DFT results

[r2SCAN+rVV10] Hf6PdZn in Pm-3, #200: density = 13.17 g/cm³, energy above competing phases = 137 meV/atom, cohesive energy = 5.92 eV/atom, states at Fermi level = 1.17 per eV per atom
[DFT (r2SCAN)] Ni8Cu3Ga4Sn2Ge2 in R-3m, #166, (0001) facet: adsorption energy of H by r2SCAN = 0.06 eV, adsorption energy of CH3 by r2SCAN = 0.60 eV, adsorption energy of H less that of CH3 by r2SCAN = -0.54 eV
[DFT (r2SCAN)] Sc6Ir7Ga16 in Fm-3m, #225: formation energy = -0.70 eV/atom
[r2SCAN+rVV10] Ca4PdO5 in I4/m, #87, no spin: formation energy = -2.63 eV/atom